{"formula": "Hg2BeTe3", "sg": "Cmc21", "xc": "HSE06+D3", "computed energy band gap [eV]": 1.38}
{"formula": "Ta₂MoCN₂", "sg": "Amm2", "xc": "DFT-r2SCAN", "volume [Å3/atom]": 10.7}